According to DFT-r2SCAN, an Au-for-Ga substitution (Au_Ga) in GaAl3P4 (P-43m) (an ordered alloy) has a nearest-neighbour Au–P distance, charge state -1 of 2.44 Å, a distance of the Au atom from the lattice site, charge -1 of 0.01 Å, a nearest-neighbour Au–P distance, charge state -2 of 2.44 Å and a distance of the Au atom from the lattice site, charge -2 of 0.01 Å.